Q: What does r²SCAN give for an In atom (with a share of the trapped electrons; neighbours O at 2.18, 2.19, 2.20 and 2.46 Å; nearest metal Zn at 2.54 Å; 3.93 Å from the defect) at interstitial H (charge -1; as a hydroxyl; nearest metals Zn at 2.3 Å, Zn at 2.5 Å, In at 2.6 Å, In at 2.6 Å and In at 2.8 Å) in a-InZnO (In:Zn = 1:2) (remark: a learned potential made the glass; it may ionize in a larger cell; metals trap two of the electrons, and in HSE06 such forms are almost never as stable as charge +1; includes a lasting rearrangement of the glass)?
A: The gain of s electrons in the atom's sphere (relative to the same atom without the defect) is 0.18.

Task: estimate the r²SCAN result for an In atom (with a share of the trapped electrons; neighbours O at 2.09, 2.18, 2.19 and 2.43 Å; nearest metal Zn at 2.64 Å; 1.78 Å from the defect) at an O vacancy with one H 3.6 Å away (charge -1; as H on metal; the missing O was bonded to 2 In, 1 Ga and 1 Zn; the metals nearest to the vacant site are Zn at 1.8 Å, In at 1.8 Å, Zn at 2.5 Å, In at 2.7 Å and In at 3.5 Å) in In-Ga-Zn oxide (amorphous, 4:1:1 metal atomic ratio) (remark: a learned potential made the glass; it may ionize in a larger cell; metals trap two of the electrons, and in HSE06 such forms are almost never as stable as charge +1).
Answer: gain of s electrons in the atom's sphere (relative to the same atom without the defect) 0.10

Q: What does r²SCAN give for a Ga atom (with a share of the trapped electrons; neighbours O at 1.88, 1.90, 2.05 and 2.14 Å; nearest metal Ga at 2.44 Å; 3.93 Å from the defect) at an O vacancy holding one H (charge -1; as H on metal; the missing O was bonded to 1 In, 2 Ga and 1 Zn; nearest metals Ga at 1.7 Å, Zn at 2.1 Å, In at 2.3 Å, Ga at 2.6 Å and Ga at 3.4 Å) in In-Ga-Zn oxide (amorphous, 1:4:1 metal atomic ratio) (remark: a learned potential made the glass; metals trap two of the electrons, and in HSE06 such forms are almost never as stable as charge +1; includes a lasting rearrangement of the glass)?
A: The gain of s electrons in the atom's sphere (relative to the same atom without the defect) is 0.12.

Task: estimate the r²SCAN result for an In atom (with a share of the trapped electrons; neighbours O at 2.10, 2.10 and 2.10 Å; nearest metal In at 2.83 Å; 2.84 Å from the defect) at interstitial H (charge -1; as a hydroxyl; nearest metals In at 2.6 Å, Ga at 2.6 Å, In at 2.7 Å, Ga at 2.8 Å and In at 2.8 Å) in In-Ga-Zn oxide (amorphous, 2:3:1 metal atomic ratio) (remark: a learned potential made the glass; metals trap two of the electrons, and in HSE06 such forms are almost never as stable as charge +1; includes a lasting rearrangement of the glass).
Answer: gain of s electrons in the atom's sphere (relative to the same atom without the defect) 0.11

Q: What does r²SCAN give for an In atom (with a share of the trapped electrons; neighbours O at 2.13, 2.18, 2.24 and 2.39 Å; nearest metal Ga at 2.73 Å; 1.68 Å from the defect) at an O vacancy (charge 0; the missing O was bonded to 2 In and 1 Ga; nearest metals Ga at 1.5 Å, In at 1.7 Å, In at 2.2 Å, Ga at 3.3 Å and Ga at 3.5 Å) in In-Ga-Zn oxide (amorphous, 1:1:2 metal atomic ratio) (remark: a learned potential made the glass)?
A: The gain of s electrons in the atom's sphere (relative to the same atom without the defect) is 0.12.

Task: estimate the r²SCAN result for a Ga atom (with a share of the trapped electrons; neighbours O at 1.86, 1.92 and 1.96 Å; nearest metal Ga at 2.48 Å; 1.73 Å from the defect) at an O vacancy (charge 0; the missing O was bonded to 3 Ga; nearest metals Ga at 1.4 Å, Ga at 1.7 Å, Ga at 2.4 Å, Zn at 3.4 Å and Zn at 3.7 Å) in amorphous Ga-Zn oxide (Ga:Zn = 1:2) (remark: a learned potential made the glass; includes a lasting rearrangement of the glass).
Answer: gain of s electrons in the atom's sphere (relative to the same atom without the defect) 0.09

Task: estimate the r²SCAN result for an In atom (with a share of the trapped electrons; neighbours O at 2.15, 2.18 and 2.33 Å; nearest metal In at 3.02 Å; 4.11 Å from the defect) at an O vacancy holding one H (charge -1; as H on metal; the missing O was bonded to 1 In, 1 Ga and 2 Zn; nearest metals Ga at 1.8 Å, Zn at 2.1 Å, In at 2.4 Å, Zn at 2.7 Å and Ga at 3.2 Å) in amorphous In-Ga-Zn oxide (In:Ga:Zn = 3:2:1) (remark: a learned potential made the glass; it may ionize in a larger cell; metals trap two of the electrons, and in HSE06 such forms are almost never as stable as charge +1).
Answer: gain of s electrons in the atom's sphere (relative to the same atom without the defect) 0.30

Task: estimate the r²SCAN result for an In atom (with a share of the trapped electrons; neighbours O at 2.06, 2.09 and 2.15 Å; nearest metal In at 2.92 Å; 1.46 Å from the defect) at an O vacancy (charge 0; the missing O was bonded to 3 In and 1 Ga; nearest metals In at 1.5 Å, Ga at 1.8 Å, In at 2.3 Å, In at 2.4 Å and Zn at 3.0 Å) in In-Ga-Zn oxide (amorphous, 3:1:2 metal atomic ratio) (remark: a learned potential made the glass; it may ionize in a larger cell).
Answer: gain of s electrons in the atom's sphere (relative to the same atom without the defect) 0.13

Task: estimate the r²SCAN result for an In atom (with a share of the trapped electrons; neighbours O at 2.09, 2.14 and 2.15 Å; nearest metal Ga at 2.60 Å; 1.66 Å from the defect) at an O vacancy with one H 2.1 Å away (charge -1; as H on metal; the missing O was bonded to 3 Ga; the metals nearest to the vacant site are Ga at 1.7 Å, In at 1.7 Å, Ga at 2.7 Å, Ga at 3.3 Å and Ga at 3.4 Å) in a-InGaO (In:Ga = 1:1) (remark: a learned potential made the glass; metals trap two of the electrons, and in HSE06 such forms are almost never as stable as charge +1; includes a lasting rearrangement of the glass).
Answer: gain of s electrons in the atom's sphere (relative to the same atom without the defect) 0.11

Q: What does r²SCAN give for a Ga atom (with a share of the trapped electrons; neighbours O at 1.89, 1.92 and 2.00 Å; nearest metal In at 2.75 Å; 1.61 Å from the defect) at an O vacancy with one H 2.3 Å away (charge -1; as H on metal; the missing O was bonded to 1 In, 2 Ga and 1 Zn; the metals nearest to the vacant site are Ga at 1.6 Å, In at 1.7 Å, Ga at 2.5 Å, Zn at 2.6 Å and In at 3.7 Å) in In-Ga-Zn oxide (amorphous, 1:2:1 metal atomic ratio) (remark: a learned potential made the glass; metals trap two of the electrons, and in HSE06 such forms are almost never as stable as charge +1)?
A: The gain of s electrons in the atom's sphere (relative to the same atom without the defect) is 0.10.

Task: estimate the r²SCAN result for a Ga atom (with a share of the trapped electrons; neighbours O at 1.87, 1.88 and 1.90 Å; nearest metal Ga at 2.46 Å; 1.63 Å from the defect) at an O vacancy (charge 0; the missing O was bonded to 3 Ga; nearest metals Ga at 1.5 Å, Ga at 1.6 Å, Ga at 2.1 Å, Ga at 3.6 Å and Ga at 3.7 Å) in a-GaZnO (Ga:Zn = 5:1) (remark: a learned potential made the glass).
Answer: gain of s electrons in the atom's sphere (relative to the same atom without the defect) 0.07

Task: estimate the r²SCAN result for an In atom (with a share of the trapped electrons; neighbours O at 2.15, 2.21, 2.28 and 2.63 Å; nearest metal In at 2.77 Å; 3.51 Å from the defect) at interstitial H (charge -1; as a hydroxyl; nearest metals Ga at 2.4 Å, Ga at 2.4 Å, Ga at 2.5 Å, Ga at 2.7 Å and In at 2.9 Å) in amorphous In-Ga oxide (In:Ga = 1:2) (remark: a learned potential made the glass; metals trap two of the electrons, and in HSE06 such forms are almost never as stable as charge +1; includes a lasting rearrangement of the glass).
Answer: gain of s electrons in the atom's sphere (relative to the same atom without the defect) 0.20

Q: What does r²SCAN give for a Ga atom (with a share of the trapped electrons; neighbours O at 1.85, 1.85 and 2.03 Å; nearest metal Ga at 2.49 Å; 1.55 Å from the defect) at an O vacancy holding one H (charge -1; as H on metal; the missing O was bonded to 2 Ga and 1 Zn; nearest metals Ga at 1.5 Å, Ga at 1.5 Å, Zn at 2.0 Å, Zn at 3.8 Å and In at 3.8 Å) in amorphous InGaZnO4 (remark: a learned potential made the glass; metals trap two of the electrons, and in HSE06 such forms are almost never as stable as charge +1)?
A: The gain of s electrons in the atom's sphere (relative to the same atom without the defect) is 0.11.